First-principles data

1. ordered Al0.25Ga0.75OF (#187): PBEsol bulk modulus 161 GPa